Computed values

r2SCAN + SOC run on AgSbF6 (space group Ia-3), holes (remark: The holes are so heavy that they may hop rather than move in bands, which the calculation assumes) finished: thermoelectric power (TEP) at 300 K with doping of 1e+18 per cubic centimetre = 780 uV/K, thermoelectric power (TEP) at 300 K with doping of 1e+19 per cubic centimetre = 582 uV/K, thermoelectric power (TEP) at 300 K with doping of 1e+20 per cubic centimetre = 384 uV/K, thermoelectric power (TEP) at 300 K with doping of 1e+21 per cubic centimetre = 191 uV/K
DFT-r2SCAN run on TaW (space group Fd-3m) finished: pressure shift rate of the highest-frequency vibrational mode = 1.3 cm-1/GPa, Gruneisen parameter of the highest phonon mode = 1.67, minimum phonon Gruneisen parameter with a low-frequency cutoff of 50 cm-1 = 1.67, elastic bulk modulus = 259 GPa
DFT-r2SCAN run on Ta2RuPtSn2 (space group I-42d), calculated at 300 K finished: phonon frequency below which 50% of the heat is carried for a grain size of 100 nm = 72 cm⁻¹, phonon frequency below which 90% of the heat is carried for a grain size of 100 nm = 136 cm⁻¹
HSE06 + SOC run on LiSrSbS3 (space group P21/c), p-type transport finished: thermoelectric power (TEP) at 900 K with doping of 1e+18 per cubic centimetre = 712 uV/K, thermoelectric power (TEP) at 900 K with doping of 1e+19 per cubic centimetre = 514 uV/K, thermoelectric power (TEP) at 900 K with doping of 1e+20 per cubic centimetre = 318 uV/K, thermoelectric power (TEP) at 900 K with doping of 1e+21 per cubic centimetre = 134 uV/K